We ran r²SCAN on KGe2N3 in Cmc21 and found that its electronic dielectric constant is 4.89, its lowest Γ-point optical vibrational wavenumber is 139 cm^-1 and its wavenumber of the highest vibrational mode at the Brillouin zone center with TO–LO splitting is 1067 cm^-1.